Calculations on a (110)-oriented ordered Hf<sub>0.5</sub>Ti<sub>0.5</sub>Si<sub>2</sub> surface (space group #51) (film thickness 7.6 Å) with HSE06 (remark: doubtful: it includes the strain energy of another functional's geometry) yield a surface energy of 1.73 J/m².
With r2SCAN, we obtain for the (010) facet of barium yttrium copper selenide BaYCuSe<sub>3</sub> (space group #11) (film thickness 6.1 Å) a surface energy of 0.78 J/m².
Calculations on the (110) facet of yttrium rhodium germanide YRhGe (space group #62) (film thickness 9.1 Å) with r²SCAN+SOC (remark: doubtful: it includes the strain energy of another functional's geometry) yield a surface energy of 1.79 J/m².
With PBEsol+D3(BJ), we obtain for the (010) facet of sodium cadmium arsenide NaCdAs (space group #62) (film thickness 8.9 Å) (remark: doubtful: it includes the strain energy of another functional's geometry) a surface energy of 0.82 J/m².
With LDA, we obtain for the (010) facet of Nb-Mo compound NbMo<sub>4</sub> (space group #69) (film thickness 9.0 Å) (remark: doubtful: it includes the strain energy of another functional's geometry) a surface energy of 3.18 J/m².
With HSE06, we obtain for a (100)-oriented RuSbP surface (space group #31) (film thickness 12.1 Å) (remark: doubtful: it includes the strain energy of another functional's geometry) a surface energy of 1.59 J/m².
Calculations on the (010) facet of magnesium mercury selenide Mg<sub>2</sub>HgSe<sub>3</sub> (space group #9) (film thickness 12.7 Å) with PBEsol yield a surface energy of 0.35 J/m².
Calculations on the (100) surface of PrCu2Ge2 (space group I4/mmm) (4.1 Å film) with PBEsol yield a surface energy of 1.43 J/m².
Calculations on the (110) facet of cobalt nickel arsenide CoNiAs (space group #216) (film thickness 7.6 Å) with r2SCAN yield a surface energy of 1.52 J/m².
With PBEsol, we obtain for the (010) facet of copper nickel oxide Cu<sub>2</sub>NiO<sub>3</sub> (space group #59) (film thickness 4.7 Å) (remark: not the ground state) a surface energy of 0.92 J/m².
Calculations on a (11-20)-oriented ordered In<sub>0.5</sub>Al<sub>0.5</sub>P<sub>0.5</sub>Sb<sub>0.5</sub> surface (space group #160) (film thickness 8.4 Å) with LDA (remark: doubtful: it includes the strain energy of another functional's geometry) yield a surface energy of 0.46 J/m².
Calculations on the (10-10) facet of Nb-Ni-Al compound Nb<sub>2</sub>NiAl<sub>3</sub> (space group #194) (film thickness 8.9 Å) with PET-OMat-S (machine-learned potential) yield a surface energy of 1.95 J/m².
Calculations on the (110) facet of Pt-Au compound Pt<sub>5</sub>Au (space group #123) (film thickness 7.9 Å) with r²SCAN+SOC (remark: doubtful: it includes the strain energy of another functional's geometry) yield a surface energy of 1.87 J/m².
With HSE06, we obtain for a (311)-oriented Cu3Au-type InPt<sub>3</sub> surface (film thickness 4.8 Å) (remark: doubtful: it includes the strain energy of another functional's geometry) a surface energy of 1.75 J/m².
With SevenNet-l3i5 (machine-learned potential), we obtain for the (001) facet of Mn-Pt-Cu compound MnPt<sub>3</sub>Cu (space group #63) (film thickness 5.8 Å) (remark: not the ground state) a surface energy of 1.85 J/m².
With PBEsol, we obtain for the (10-10) facet of Y-Ni-Sn compound YNiSn (space group #189) (film thickness 12.5 Å) a surface energy of 1.55 J/m².